Simulation summary

Mn3NiSi4 (R3, No. 146) by SevenNet-0 (machine-learned potential) → c44 64.97 GPa, ν_H 0.325, longitudinal wave velocity of the polycrystalline aggregate 6.591 km s⁻¹, transverse acoustic velocity v_T in polycrystalline form 3.360 km s⁻¹, Debye temperature from elastic wave velocities 497.5 K
Sn5S3SeTe (R3m, No. 160) by SevenNet-l3i5 (machine-learned potential) → c44 19.06 GPa, ν_H 0.317, longitudinal wave velocity of the polycrystalline aggregate 3.187 km s⁻¹, transverse acoustic velocity v_T in polycrystalline form 1.649 km s⁻¹, Debye temperature from elastic wave velocities 182.4 K